Computed values

compound; functional; remark; eWF [eV]
crystalline WZr on amorphous ZrO2 with 7 O/nm² between them; r2SCAN meta-GGA; "a learned potential made the glass; this method failed its lab check"; 3.821
HfO2/crystalline TaVN2 interface, interfacial oxygen 2 nm⁻²; r2SCAN meta-GGA; "a learned potential made the glass; this method failed its lab check"; 4.321
Al2O3/largely disordered CaW interface, interfacial oxygen 2 nm⁻²; r2SCAN meta-GGA; "a learned potential made the glass; this method failed its lab check"; 3.264
Al2O3/crystalline TiZrN2 interface, interfacial oxygen 7 nm⁻²; r2SCAN meta-GGA; "a learned potential made the glass; this method failed its lab check"; 5.503